Crystal & Space group & System & Theory & Remark & Average DOS within approximately ±0.4 eV of the Fermi level [states/eV per atom] \\
\hline
NaLiTi4O6 (sodium lithium titanium oxide) & #164 & SL with (m, n) = (1, 1) & TPSS & doubtful: the average over energy may be far from the value at the Fermi level itself, and can even change the other way & 0.336 \\